DFT results

According to PBEsol on r2SCAN geometries, vacancy-mediated Ta diffusion in ZrC [Fm$\bar{3}$m, No. 225] (replacing zirconium, with a zirconium-site vacancy as its partner) (remark: the same calculation in r2SCAN missed its lab check; a lower path may be missing) has an activation energy for diffusion with a frozen-in vacancy concentration of 5.41 eV.
At the r²SCAN level, vacancy-mediated Mn diffusion in HfB$_{2}$ [P6/mmm, No. 191] (replacing hafnium, with a hafnium-site vacancy as its partner) (remark: this method missed its lab check; may not be converged with the cell's size) shows an activation energy for diffusion with a frozen-in vacancy concentration of 5.58 eV.